Calculations on GaIn$_5$Sb$_6$ in #5 with MACE-MPA-0 (machine-learned potential) yield a V/N of 35.0 Å3/atom.
Calculations on AsCl$_6$Na$_2$Rb in #148 with HSE06 hybrid DFT (remark: doubtful) yield a m$_e$* of 1.28 m_e.
Calculations on the (11-20) surface of Al4PAs3 in P3m1 (9.9 Å film) with HSE06 hybrid DFT yield an ionisation energy of 5.98 eV.
With HSE06 hybrid DFT, we obtain for the Al$_3$FeMn$_2$ (110) surface in #123 (d$_{slab}$ = 6.0 Å) (remark: doubtful) a work function Φ of 4.61 eV.
With DFT (PBEsol), we obtain for a Ba substitutional on Sc (BaSc) (8-fold site) in Sc$_5$Si$_3$ in #193 (substitution level 1/20) a DOS near E$_F$ (about ±0.4 eV) of 0.679 states/eV per atom.
Calculations on a (110) surface slab of RhW (thickness ≈ 8 Å, indexed as {100} in the underlying cubic cell) with r2SCAN meta-GGA yield a work function Φ of 4.65 eV.
Calculations on SrPdZnGa in R3m with HSE06 hybrid DFT yield a DOS near E$_F$ (about ±0.4 eV) of 0.368 states/eV per atom.
Calculations on a Sn substitutional on Si (SnSi) in MgRhRuSi in #216 (substitution level 1/8) with HISS yield a DOS near E$_F$ (about ±0.4 eV) of 0.203 states/eV per atom.
With DFT-LDA, we obtain for a Si substitutional on Li (SiLi) (site 3 of 3) in Li$_7$O$_6$Ta in #146 (doped with 3.57% silicon) (remark: doubtful: differences from other cells or methods may come from unequal k-meshes, smearings or other settings) a maximum spin magnetic moment on a single atom of 0.537 μ_B.
Calculations on GeSiSn in #119 with rSCAN yield a computed largest E$_g$ near the Fermi energy of 0.422 eV and a computed gap between the highest occupied and lowest unoccupied levels of 0.422 eV.
With r2SCAN meta-GGA, we obtain for P substituting for O (site 1 of 2) in Ni2FeTaO6 in R3 (1 in 24) a total spin moment per cell of 19 μ_B and a maximum spin magnetic moment on a single atom of 3.945 μ_B.
Measurements on undoped SrTa2O6 (orthorhombic, Pnma) find a band gap of 4.4 eV. With HSE06 hybrid DFT, we obtain for an In substitutional on Sr (InSr) in alpha-strontium metatantalate (substitution level 1/4) a computed largest E$_g$ near the Fermi energy of 2.418 eV and a computed gap between the highest occupied and lowest unoccupied levels of 0.792 eV.
Calculations on the Fe$_5$Ir (100) surface in #65 (d$_{slab}$ = 4.0 Å) with DFT-LDA yield a magnetic moment per atom of 2.29 μB/atom.
Calculations on a neutral Si vacancy (site 2 of 7) in Ir2Pt6GeSi7 in Pm (32-atom cell, from the pure elements) with DFT (PBEsol) yield a defect formation energy of 2.20 eV.
Calculations on the (100) surface of KLi2SbSe4 in I-42m (10.5 Å film) with HSE06 hybrid DFT yield an avg. NN distance r$_{NN}$ of 2.610 Å, a z$_{max}$ − z$_{min}$ of the slab's atomic positions of 9.952 Å and a minimum atomic pair distance r$_{min}$ of 2.455 Å.
Calculations on AsGeNiZr in #129 with DFT (PBEsol) yield a DOS near E$_F$ (about ±0.2 eV) of 0.805 states/eV per atom, an arithmetic mean of the Voigt and Reuss shear moduli of 83.91 GPa, a Hill-averaged Young's modulus of 210.5 GPa, a stiffness matrix element C11 of 245.0 GPa, a stiffness matrix element C12 of 87.41 GPa and a stiffness matrix element C13 of 102.7 GPa.
Calculations on CoGe$_2$In$_3$Sc$_3$ in #189 with HSE06 hybrid DFT yield a DOS near E$_F$ (about ±0.2 eV) of 0.241 states/eV per atom.
Calculations on a Mg substitutional on Ag (MgAg) in AgRh$_2$Y$_5$ in #69 (substitution level 1/4) with DFT-LDA yield a DOS near E$_F$ (about ±0.4 eV) of 0.959 states/eV per atom.
With r2SCAN meta-GGA, we obtain for a (0001) surface slab of Mo$_2$Ti$_2$V (~14 Å thick, indexed on the ordered crystal's axes) a work function Φ of 3.53 eV.
Calculations on Ag$_7$Al in #139 with DFT-LDA yield a DOS near E$_F$ (about ±0.2 eV) of 0.266 states/eV per atom.
Calculations on the AuGaZn$_2$ (110) surface in #123 (d$_{slab}$ = 4.9 Å) with HSE06 hybrid DFT (remark: doubtful: it includes the strain energy of another functional's geometry) yield a surface energy of 0.44 J m-2.
Calculations on the Rh$_2$TaZn (100) surface in #139 (d$_{slab}$ = 4.1 Å) with DFT (PBEsol) yield a surface energy of 2.44 J m-2.
Calculations on AuNiPdZn$_3$ in #139 with HSE06 hybrid DFT yield a Debye temperature (elastic) of 310.1 K.
Calculations on Zr substituting for Ga (site 1 of 3) in Ga7Te10 in R32 (1 in 14) with r2SCAN meta-GGA yield a total spin moment per cell of 0.999 μ_B and a maximum spin magnetic moment on a single atom of 0.501 μ_B.
With r2SCAN meta-GGA, we obtain for Cl substituting for O in CaCuO2 in P4/mmm (1 in 16) a cell length a of 3.901 Å, a unit-cell parameter c of 3.191 Å, a mean dopant–neighbour distance over the 2 closest atoms of 2.120 Å and a relative change in mean atomic volume of 4.413 %.
With HSE06 hybrid DFT, we obtain for the Nb$_5$VW$_4$ (101) surface in #123 (d$_{slab}$ = 6.3 Å) (remark: doubtful: it includes the strain energy of another functional's geometry) a surface energy of 3.40 J m-2.
With r2SCAN+rVV10, we obtain for the LaPt$_2$ScZn (100) surface in #119 (d$_{slab}$ = 8.1 Å) a work function Φ of 3.49 eV.
Calculations on RuGeSi in P4/nmm with MS2 yield a DOS near E$_F$ (about ±0.2 eV) of 0.241 states/eV per atom.
Calculations on Hf$_3$Se in #82 with HSE06 hybrid DFT yield a DOS near E$_F$ (about ±0.4 eV) of 0.477 states/eV per atom.
Calculations on BaCu$_2$Ga$_5$ in #71 with DFT (PBEsol) yield a formation energy from the elements of -0.31 eV/atom.
Calculations on the Co$_4$Fe (100) surface in #87 (d$_{slab}$ = 9.4 Å) with DFT (PBEsol) yield a work function Φ of 4.77 eV.
With TASK, we obtain for the PbS$_3$Sn$_2$ (11-20) surface in #164 (d$_{slab}$ = 4.1 Å) an E$_{vac}$ − E$_{CBM}$ of 2.55 eV.